When OH⁻-mediated Ge–Si bond scission in the SiGe model cluster GeH₂(SiH₃)-SiH₃ in water (reactants plus 4 explicit H2O, etchant conc. 1 M, direct non-adduct route) is calculated with PBE0-D3(BJ)/SMD//B3LYP-D4 (remark: this method missed its lab check; the change with temperature is unreliable; ωB97M-V's barriers for Ge and SiGe are far above those from measured etch rates), the log10 of the per-bond transition state theory rate in s⁻¹ at 80 °C in 1 M etchant is -6.6.
We ran DLPNO-CCSD(T)/CBS//B3LYP-D4 plus ωB97M-V/SMD solvation on Hf-N scission by HCl at an oxidized Hf nitride surface (aqueous, cluster model HfF₃-NH₂) (via initial addition of the incoming ligand to the metal, 1 M etchant as a preformed complex, 3 added explicit waters) (remark: this method missed its lab check; the change with temperature is unreliable; the metal has fewer neighbors than in many solids, so may react far more easily than its film; the metal may hold too few waters; ωB97M-V's barriers on metals are below measured ones) and found that its base-10 logarithm of the per-bond Eyring rate in s⁻¹ at 80 °C and a pre-associated etchant concentration of 1 mol L⁻¹ is 6.1.
When the aqueous-phase scission of the Si-C linkage by HF₂⁻ in the Si(OH)₃-CH₃ cluster representing an organosilicate low-κ dielectric (plus 6 explicit H2O, etchant conc. 1 M, proceeding associatively) is calculated with r2SCAN-D4/SMD//B3LYP-D4 (remark: this method missed its lab check; the change with temperature is unreliable), the log10 of the per-bond transition state theory rate in s⁻¹ at 80 °C in 1 M etchant is -9.2.
When Si-C bond oxidation by H₂SO₅(aq) (low-k organosilicate, cluster model Si(OSiH₃)(OH)₂-CH₃) (3 additional explicit water molecules, 1 M preassociated etchant, stepwise oxidation) is calculated with ωB97M-V/C-PCM//B3LYP-D4 (remark: this method missed its lab check; the change with temperature is unreliable; probably too high, as this functional overestimates saddles with a long O-O bond), the base-10 logarithm of the per-bond Eyring rate in s⁻¹ at 80 °C and a pre-associated etchant concentration of 1 mol L⁻¹ is -12.2 and the base-10 logarithm of the per-bond Eyring rate in s⁻¹ at 130 °C and a pre-associated etchant concentration of 1 mol L⁻¹ is -10.3.
When the aqueous cleavage of the Ga-Sb bond of Ga(OH)2(H2O)-SbH2 (a cluster model of GaSb) by HF (3 further explicit waters, etchant at 1 mol/L, a path on which the metal first binds the new group) is calculated with ωB97M-V/SMD//B3LYP-D4 (remark: this method missed its lab check; the change with temperature is unreliable; the metal has fewer neighbors than in many solids, so may react far more easily than its film; the metal may hold too few waters; ωB97M-V's barriers on metals are below measured ones), the log10 of the per-bond transition state theory rate in s⁻¹ at 80 °C in 1 M etchant is -3.0.
When the aqueous cleavage of the Hf-O bond of Hf(OH)3-OZr(OH)3 (a cluster model of doped or mixed HfO2) by OH⁻ (3 further explicit waters, etchant at 1 mol/L, hydrolysis) is calculated with PBE0-D3(BJ)/SMD//B3LYP-D4 (remark: this method missed its lab check; the change with temperature is unreliable; the metal has fewer neighbors than in many solids, so may react far more easily than its film; the metal may hold too few waters; ωB97M-V's barriers on metals are below measured ones; forms with a further bridge, which can be much lower, were left out), the log10 of the per-bond transition state theory rate in s⁻¹ at 80 °C in 1 M etchant is 4.6.
We ran ωB97M-V/C-PCM//B3LYP-D4 on Ge–Si bond oxidation in GeH₃-SiH₃ (SiGe model cluster) by aqueous ClO⁻ (one-step oxidation, [etchant] = 1 M, 3 extra explicit H2O) (remark: this method missed its lab check; the change with temperature is unreliable; only the oxidant's O transfer was searched, and its Cl transfer may be much faster; ωB97M-V's barriers for Ge and SiGe are far above those from measured etch rates) and found that its log10 of the per-bond transition state theory rate in s⁻¹ at 80 °C in 1 M etchant is 2.7.
We ran PBE0-D3(BJ)/SMD//B3LYP-D4 on the aqueous cleavage of the Si-O bond of SiF3-OSiH3 (a cluster model of SiO2) by F⁻ (1 further explicit water, etchant at 1 mol/L, associative path) (remark: this method missed its lab check; the change with temperature is unreliable; with so few waters the barrier may be far off) and found that its log10 of the per-bond transition state theory rate in s⁻¹ at 80 °C in 1 M etchant is 1.7.
We ran r2SCAN-D4/SMD//B3LYP-D4 on the cleavage of the Si-N bond in SiF₃-N(SiH₃)₂ (a Si3N4 model cluster) by aqueous F⁻ (1 further explicit water, etchant at 1 mol/L, associative path) (remark: this method missed its lab check; the change with temperature is unreliable; with so few waters the barrier may be far off; ωB97M-V's Si-N barriers are far below those from measured etch rates) and found that its log10 of the per-bond transition state theory rate in s⁻¹ at 80 °C in 1 M etchant is 3.4.
When the aqueous cleavage of the Si-O bond of SiH(SiH3)2-OH (a cluster model of silicon) by acid hydrolysis with H3O⁺ (3 further explicit waters, etchant at 1 mol/L, associative path) is calculated with LC-ωPBE-D3(BJ)/SMD//B3LYP-D4 (remark: this method missed its lab check; the change with temperature is unreliable; probably too high, as the hydronium must stay beside the bond), the log10 of the per-bond transition state theory rate in s⁻¹ at 80 °C in 1 M etchant is 3.3 and the log10 of the per-bond transition state theory rate in s⁻¹ at 160 °C in 1 M etchant is 3.4.
We ran LC-ωPBE-D3(BJ)/SMD//B3LYP-D4 on the cleavage of the Ga–O bond of [Ga(OH)₃-OSi(OH)₃]⁻ (a cluster model for gallium silicate) by HF₂⁻ in water (plus 3 explicit H2O, etchant conc. 1 M, route beginning with attachment of the incoming group to the metal) (remark: this method missed its lab check; the change with temperature is unreliable; continuum solvation is poor at so high a charge; the metal has fewer neighbors than in many solids, so may react far more easily than its film; the metal may hold too few waters; ωB97M-V's barriers on metals are below measured ones; forms with a further bridge, which can be much lower, were left out) and found that its log10 of the per-bond transition state theory rate in s⁻¹ at 80 °C in 1 M etchant is 5.8.
When the aqueous cleavage of the Ge-Ge bond of Ge(OH)-Ge at a corner of a ten-atom cage cut from germanium and capped with H, as on a (111) face (a cluster model of germanium) by water (microsolvated by 3 additional waters, in pure water, associative channel) is calculated with r2SCAN-D4/SMD//B3LYP-D4 (remark: this method missed its lab check; the change with temperature is unreliable; ωB97M-V's barriers for Ge and SiGe are far above those from measured etch rates), the log₁₀(k_TST/s⁻¹) per bond (pure H₂O, 80 °C) is -7.6 and the log₁₀(k_TST/s⁻¹) per bond (pure H₂O, 160 °C) is -5.5.
When the aqueous cleavage of the Ga-O bond of Ga(OH)2(H2O)-OIn(OH)2(H2O) (a cluster model of an oxide of In, Ga, Zn or Sn, such as IGZO or ITO) by H3PO4 (3 further explicit waters, etchant at 1 mol/L, a path on which the metal first binds the new group) is calculated with PBE0-D3(BJ)/SMD//B3LYP-D4 (remark: this method missed its lab check; the metal has fewer neighbors than in many solids, so may react far more easily than its film; the metal may hold too few waters; ωB97M-V's barriers on metals are below measured ones; forms with a further bridge, which can be much lower, were left out), the log10 of the per-bond transition state theory rate in s⁻¹ at 25 °C in 1 M etchant is 4.4.
When the H₃PO₄-assisted aqueous reaction SiF₃-OSi(NH₂)₃ + H2O (Si–O cleavage, Si oxynitride cluster model) (plus 3 explicit H2O, etchant conc. 1 M, proceeding associatively) is calculated with ωB97M-V/C-PCM//B3LYP-D4 (remark: this method missed its lab check; the change with temperature is unreliable; another of the molecules may react from a side branch more easily), the log10 of the per-bond transition state theory rate in s⁻¹ at 80 °C in 1 M etchant is 6.2.
We ran ωB97M-V/C-PCM//B3LYP-D4 on the aqueous cleavage of the Sn-O bond of Sn(CH3)2(OH)-OSn(OH)2CH3 (a cluster model of a tin-oxo resist) by OH⁻ (3 further explicit waters, etchant at 1 mol/L, hydrolysis) (remark: this method missed its lab check; the change with temperature is unreliable; rough, as its top isn't a saddle; the metal has fewer neighbors than in many solids, so may react far more easily than its film; the metal may hold too few waters; ωB97M-V's barriers on metals are below measured ones; forms with a further bridge, which can be much lower, were left out) and found that its log10 of the per-bond transition state theory rate in s⁻¹ at 80 °C in 1 M etchant is 10.2.
When the wet-etch step cleaving the Si-H bond of Si(CH₃)₃-H (cluster model of H-rich SiC or SiCO) with HF₂⁻ in water (reactants plus 3 explicit H2O, etchant conc. 1 M, direct non-adduct route) is calculated with ωB97M-V/C-PCM//B3LYP-D4 (remark: this method missed its lab check; the change with temperature is unreliable), the log10 of the per-bond transition state theory rate in s⁻¹ at 80 °C in 1 M etchant is -3.5.
When cleavage of the Si-Si linkage in the Si cluster model SiH₃-SiH₃ by aqueous F⁻ (plus 2 explicit H2O, etchant conc. 1 M, proceeding associatively) is calculated with LC-ωPBE-D3(BJ)/SMD//B3LYP-D4 (remark: this method missed its lab check; the change with temperature is unreliable; rough, as its top isn't a saddle), the log10 of the per-bond transition state theory rate in s⁻¹ at 80 °C in 1 M etchant is -2.6.
We ran LC-ωPBE-D3(BJ)/SMD//B3LYP-D4 on the aqueous cleavage of the Si-Si bond of SiH-Si at a corner of a ten-atom cage cut from silicon and capped with H, as on a (111) face (a cluster model of silicon) by OH⁻ with N(CH3)4⁺ (3 further explicit waters, etchant at 1 mol/L, its parts already together, associative path) (remark: this method missed its lab check; the change with temperature is unreliable) and found that its base-10 logarithm of the per-bond Eyring rate in s⁻¹ at 80 °C and a pre-associated etchant concentration of 1 mol L⁻¹ is 1.8.
When the cleavage of the Si-P bond of Si(OH)₃-PH₂ by water in aqueous solution, with phosphorus-doped silicon represented by this cluster (microsolvated by 3 additional waters, in pure water, associative channel) is calculated with ωB97M-V/C-PCM//B3LYP-D4 (remark: this method missed its lab check; the change with temperature is unreliable), the log₁₀(k_TST/s⁻¹) per bond (pure H₂O, 80 °C) is -2.5 and the log₁₀(k_TST/s⁻¹) per bond (pure H₂O, 160 °C) is -1.5.
When H₃PO₄ attack on a Hf(OH)₂F-OHf(OH)₃ cluster representing HfO₂ with Hf–O bond rupture in aqueous medium (plus 3 explicit H2O, etchant conc. 1 M, route beginning with attachment of the incoming group to the metal) is calculated with LC-ωPBE-D3(BJ)/SMD//B3LYP-D4 (remark: this method missed its lab check; the change with temperature is unreliable; the metal has fewer neighbors than in many solids, so may react far more easily than its film; the metal may hold too few waters; ωB97M-V's barriers on metals are below measured ones; forms with a further bridge, which can be much lower, were left out), the log10 of the per-bond transition state theory rate in s⁻¹ at 80 °C in 1 M etchant is 5.6 and the log10 of the per-bond transition state theory rate in s⁻¹ at 160 °C in 1 M etchant is 6.6.
We ran LC-ωPBE-D3(BJ)/SMD//B3LYP-D4 on aqueous H₂O₂–F⁻ oxidation of the Si–H bond of SiH₂(GeH₃)–H as a molecular model of SiGe (3 additional explicit water molecules, 1 M preassociated etchant, stepwise oxidation) (remark: this method missed its lab check; the change with temperature is unreliable) and found that its base-10 logarithm of the per-bond Eyring rate in s⁻¹ at 80 °C and a pre-associated etchant concentration of 1 mol L⁻¹ is -11.0.
When aqueous-phase oxidation by H₂O₂ of the Si-H bond in silicon modeled as a Si(SiH₃)₂(OH)-H cluster (stepwise oxidation mechanism, 3 additional explicit waters, etchant concentration 1 mol/L) is calculated with r2SCAN-D4/SMD//B3LYP-D4 (remark: this method missed its lab check), the log10 of the per-bond transition state theory rate in s⁻¹ at 25 °C in 1 M etchant is 0.3.
We ran LC-ωPBE-D3(BJ)/SMD//B3LYP-D4 on OH⁻-mediated Si–Ge bond scission in the SiGe model cluster Si(OH)₂F-GeH₃ in water (plus 3 explicit H2O, etchant conc. 1 M, proceeding associatively) (remark: this method missed its lab check; the change with temperature is unreliable; ωB97M-V's barriers for Ge and SiGe are far above those from measured etch rates) and found that its log10 of the per-bond transition state theory rate in s⁻¹ at 80 °C in 1 M etchant is 4.9.
When the aqueous cleavage of the Si-N bond of Si(OH)3-NHSi(NH2)3 (a cluster model of silicon nitride) by HF2⁻ (3 further explicit waters, etchant at 1 mol/L, associative path) is calculated with ωB97M-V/C-PCM//B3LYP-D4 (remark: this method missed its lab check; the change with temperature is unreliable; ωB97M-V's Si-N barriers are far below those from measured etch rates), the log10 of the per-bond transition state theory rate in s⁻¹ at 80 °C in 1 M etchant is 1.5.
We ran LC-ωPBE-D3(BJ)/SMD//B3LYP-D4 on Ge–Si bond oxidation in Ge(SiH₃)₃-SiH₃ (SiGe model cluster) by aqueous ClO⁻ (stepwise oxidation mechanism, 3 additional explicit waters, etchant concentration 1 mol/L) (remark: this method missed its lab check; the change with temperature is unreliable; only the oxidant's O transfer was searched, and its Cl transfer may be much faster; ωB97M-V's barriers for Ge and SiGe are far above those from measured etch rates) and found that its log10 of the per-bond transition state theory rate in s⁻¹ at 80 °C in 1 M etchant is 0.9.
We ran LC-ωPBE-D3(BJ)/SMD//B3LYP-D4 on HF attack on a MoO₂(OH)-OMoO₂OH cluster representing MoO₃ with Mo–O bond rupture in aqueous medium (no extra explicit H2O, [etchant] = 1 M, pathway where the new group coordinates to the metal first) (remark: this method missed its lab check; the change with temperature is unreliable; the metal has fewer neighbors than in many solids, so may react far more easily than its film; the metal may hold too few waters; ωB97M-V's barriers on metals are below measured ones; forms with a further bridge, which can be much lower, were left out) and found that its log10 of the per-bond transition state theory rate in s⁻¹ at 80 °C in 1 M etchant is 5.6.
We ran PBE0-D3(BJ)/SMD//B3LYP-D4 on the Si–N bond-breaking reaction between H₃PO₄ and Si(NH₂)₂-NH in the Si3N4 model ring Si(NH₂)₂NH(SiH₂NH)₃ under aqueous conditions (plus 3 explicit H2O, etchant conc. 1 M, proceeding associatively) (remark: this method missed its lab check; the change with temperature is unreliable; ωB97M-V's Si-N barriers are far below those from measured etch rates) and found that its log10 of the per-bond transition state theory rate in s⁻¹ at 80 °C in 1 M etchant is 7.5 and its log10 of the per-bond transition state theory rate in s⁻¹ at 160 °C in 1 M etchant is 8.0.
When the aqueous oxidation of the Si-H bond of SiH(SiH3)2-H (a cluster model of silicon) by HO2⁻ (4 further explicit waters, etchant at 1 mol/L, multistep oxidation) is calculated with ωB97M-V/C-PCM//B3LYP-D4 (remark: this method missed its lab check; the change with temperature is unreliable), the log10 of the per-bond transition state theory rate in s⁻¹ at 80 °C in 1 M etchant is 0.2.
When the aqueous-phase scission of the Si-O linkage by H₂PO₄⁻ in the Si(CH₃)(OH)₂-OSi(OH)₃ cluster representing an organosilicate low-κ dielectric (plus 3 explicit H2O, etchant conc. 1 M, proceeding associatively) is calculated with PBE0-D3(BJ)/SMD//B3LYP-D4 (remark: this method missed its lab check; the change with temperature is unreliable), the log10 of the per-bond transition state theory rate in s⁻¹ at 80 °C in 1 M etchant is 0.0 and the log10 of the per-bond transition state theory rate in s⁻¹ at 160 °C in 1 M etchant is 1.3.
When In–N bond scission in In(NH₂)₂(NH₃)-NHIn(NH₂)₂(NH₃), a molecular model of InN, via acidic hydrolysis with H₃O⁺ in water (3 extra explicit H2O, [etchant] = 1 M, hydrolysis pathway) is calculated with ωB97M-V/C-PCM//B3LYP-D4 (remark: this method missed its lab check; the change with temperature is unreliable; the metal has fewer neighbors than in many solids, so may react far more easily than its film; the metal may hold too few waters; ωB97M-V's barriers on metals are below measured ones; forms with a further bridge, which can be much lower, were left out), the log10 of the per-bond transition state theory rate in s⁻¹ at 80 °C in 1 M etchant is 1.4 and the log10 of the per-bond transition state theory rate in s⁻¹ at 160 °C in 1 M etchant is 3.4.
We ran PBE0-D3(BJ)/SMD//B3LYP-D4 on the aqueous cleavage of the Si-Ge bond of SiH(GeH3)F-GeH3 (a cluster model of SiGe) by HF (3 further explicit waters, etchant at 1 mol/L, associative path) (remark: this method missed its lab check; the change with temperature is unreliable; ωB97M-V's barriers for Ge and SiGe are far above those from measured etch rates) and found that its log10 of the per-bond transition state theory rate in s⁻¹ at 80 °C in 1 M etchant is 0.2.
When the aqueous oxidation of the Si-Ge bond of SiH2(OH)-GeH3 (a cluster model of SiGe) by H2O2 with HF (3 further explicit waters, etchant at 1 mol/L, its parts already together, multistep oxidation) is calculated with ωB97M-V/C-PCM//B3LYP-D4 (remark: this method missed its lab check; the change with temperature is unreliable; ωB97M-V's barriers for Ge and SiGe are far above those from measured etch rates), the base-10 logarithm of the per-bond Eyring rate in s⁻¹ at 80 °C and a pre-associated etchant concentration of 1 mol L⁻¹ is -2.0.